When the initial uptake of bis(ethylcyclopentadienyl)ruthenium after the inhibitor thiophene (100 Pa; a layer with a one-molecule gap in each cell wherever it stays) on bare Ru(0001) vs. methylated a-SiO2 as a SiOCH model (2.8 nm⁻² Si-CH3, 1.4 nm⁻² OH) (precursor gas at 10 Pa) is calculated with transition-state theory on rev-vdW-DF2//r2SCAN+rVV10 (no better than guessing on published processes) (remark: this method missed its lab check on sticking probabilities; first steps on ideal surfaces, not a film's selectivity; one patch of a glass that a learned potential made; the slab may have a lower form; this approach missed its lab check on selectivity; uptake on Ru(0001) may be too high; uptake on SiOCH may be too high), the log10 of the uptake rate on Ru(0001) over that on SiOCH (250 °C) is 16.2 and the log10 of the uptake rate on Ru(0001) over that on SiOCH (350 °C) is 12.9.